Computed values

HfZrTi2Si8 (hafnium zirconium titanium silicide) (space group No. 21) by PBEsol → formation enthalpy -0.62 eV atom⁻¹
SSeSn (space group No. 156), ε_[1-100] = +2.4%, uniaxial by PBEsol+D3 → computed smallest direct gap 0.781 eV
ordered Nb0.5Ta0.5C (space group No. 123) by PW91 → single-crystal elastic constant C13 106.7 GPa, single-crystal elastic constant C33 753.6 GPa, single-crystal elastic constant C44 187.4 GPa
GaCl2 (space group Pnna), +1.5% biaxial strain in the (001) plane by PBEsol → average electron effective mass 1.04 m_0
KLaZr2O6 (potassium lanthanum zirconium oxide) (space group No. 123) by PBEsol → atomic volume 13.9 Å³/atom
tetragonal ClOY (space group No. 129), +4.5% equibiaxial strain in (110), other strain components zero by HSE06@PBE → computed smallest direct gap 6.447 eV
Sc3RuIr2P3 (scandium ruthenium iridium phosphide) (space group No. 38), (010) plane strained biaxially by +1% by PET-OMAD-S (machine-learned potential) → strain-induced change in total energy 3.050 meV atom⁻¹, average in-plane stress (tensile positive) 3.268 GPa
t-O2Zr, (110) plane strained biaxially by -1.2% by HSE06@PBE → computed energy gap 6.01 eV [experimental value: unstrained O2Zr (tetragonal, P42/nmc): band gap 5.8 eV]
InGa2AlP4 (indium gallium aluminum phosphide) (space group No. 8) by PBE0@PBE → computed energy gap 2.45 eV
cubic AlP by SevenNet-l3i5 (machine-learned potential) → atomic volume 20.8 Å³/atom
Nb2TiRe intermetallic (space group No. 10) by PBE → atomic volume 16.7 Å³/atom
Fe2PtMn9 (space group P4/mmm), -3% uniaxial strain along [100] by LDA → density of states within about 0.4 eV of the Fermi energy 1.392 states/eV per atom, strain-induced change in total energy 9.463 meV atom⁻¹, applied uniaxial stress (σ > 0 for tension) -9.062 GPa
Ga3InSb4 (space group P-43m) by PET-OMAD-S (machine-learned potential) (remark: without LO-TO splitting) → ω_max(Γ) 206 1/cm
Ga2AlAs3 (gallium aluminum arsenide) (space group No. 119), (001) plane strained biaxially by +1% by PBEsol+D3(BJ) → computed energy gap 0.85 eV
AlAs2Ga2Sb (space group No. 156), (10-10) plane strained biaxially by +1% by PBEsol → c 10.20 Å, crystallographic density Dx 4.840 g/cm3, average nearest-neighbour interatomic distance 2.495 Å, distance from arsenic to the closest atom in its first coordination shell 2.458 Å, longest center-to-vertex distance in the As coordination polyhedron 2.511 Å, εzz (z normal to the (10-10) plane) -0.664 %
I2N2Sr2Ti (space group No. 139) by PBEsol → crystallographic density Dx 5.249 g/cm3, average nearest-neighbour interatomic distance 2.521 Å, unit cell dimension a 4.141 Å, c 18.63 Å, mean distance between the I site and its first-shell neighbors 3.112 Å